Calculated properties

Q: What does vdW-DF3-opt2 give for tetragonal BaPdZn$_2$Si (I4mm)?
A: The electronic density of states near the Fermi level (within about 0.2 eV) is 0.467 states/eV per atom.

Q: What does mBEEF give for tetragonal Sr$_2$RuAgN (P4/mmm)?
A: The electronic density of states near the Fermi level (within about 0.2 eV) is 0.377 states/eV per atom.

Q: What does HISS give for orthorhombic PbSiGe$_2$ (Pmm2)?
A: The electronic density of states near the Fermi level (within about 0.2 eV) is 0.008 states/eV per atom.

Q: What does r²SCAN give for AlB2-type NbB2 (P6/mmm) (+2.4% shear strain between [11-20] and [0001])?
A: The electronic density of states near the Fermi level (within about 0.2 eV) is 0.329 states/eV per atom, the avg. Fermi velocity v$_F$ is 8.529 10⁵ m/s, the E$_{strain}$ is 3.935 meV/atom and the τ$_{shear}$ is 5.561 GPa.

Q: What does HSE12s give for tetragonal WRuNi$_2$ (I$\bar{4}$m2)?
A: The electronic density of states near the Fermi level (within about 0.2 eV) is 0.481 states/eV per atom and the avg. Fermi velocity v$_F$ is 4.976 10⁵ m/s.

Task: estimate the PBEsol result for tetragonal Ag$_2$CuIn (P4/mmm).
Answer: electronic density of states near the Fermi level (within about 0.2 eV) 0.288 states/eV per atom, avg. Fermi velocity v$_F$ 11.51 10⁵ m/s, Voigt–Reuss–Hill shear modulus 26.43 GPa, Hill-averaged Young's modulus 73.49 GPa, stiffness matrix element C11 130.2 GPa and stiffness matrix element C12 120.3 GPa

Task: estimate the mBEEF result for C54-titanium disilicide (ε$_{biax}$ = +1.6% in the (100) plane, all other strains zero).
Answer: electronic density of states near the Fermi level (within about 0.2 eV) 0.363 states/eV per atom

Q: What does r²SCAN give for trigonal Ti$_3$S$_2$Se$_4$ (P3m1) (+0.5% (0001) biaxial strain)?
A: The electronic density of states near the Fermi level (within about 0.2 eV) is 0.192 states/eV per atom.

Task: estimate the PBEsol result for tetragonal ordered Sn$_{0.3}$Si$_{0.7}$ (I$\bar{4}$m2) (under uniaxial strain of +3% in the [110] direction) (remark: doubtful: the average over energy may be far from the value at the Fermi level itself, and can even change the other way).
Answer: electronic density of states near the Fermi level (within about 0.2 eV) 0.148 states/eV per atom

Task: estimate the r²SCAN result for tetragonal HfPd$_2$Mn (I4/mmm).
Answer: electronic density of states near the Fermi level (within about 0.2 eV) 0.617 states/eV per atom, avg. Fermi velocity v$_F$ 3.965 10⁵ m/s, spin polarization around the Fermi energy -36.96 % and maximum site-projected spin moment 4.092 Bohr magnetons

Task: estimate the HISS result for monoclinic Ti$_2$V$_2$N$_3$ (C2/m).
Answer: electronic density of states near the Fermi level (within about 0.2 eV) 0.439 states/eV per atom

Q: What does r2SCAN+D3(BJ) give for trigonal Ti$_3$Se$_4$Te$_2$ (P3m1)?
A: The electronic density of states near the Fermi level (within about 0.2 eV) is 0.327 states/eV per atom.